Simulation summary

* ordered Zr0.6Ti0.4N (No. 12): PBE E_f -1.70 eV per atom